Formula & Case & Method & Remark & net Si GPC at 100 °C [atoms/nm²] & net Ti GPC at 100 °C [atoms/nm²] \\
\hline
thermal ALD of TiSi2 on Si-terminated C49-TiSi2(021) (axes a < c < b) from TiBr4, then SiH4, then H2 & doses: 10 Pa for 2 s then 100 Pa for 10 s then 100 Pa for 10 s, with 5 s purges & a mean-field microkinetic model on r2SCAN+rVV10//rev-vdW-DF2 (worse than guessing on published processes) & this model missed its lab check; some by-products' volatility is assumed; no growth of TiSi2; that may be false, as this functional puts deposition too far uphill; not yet steady & 0.00 & 0.00 \\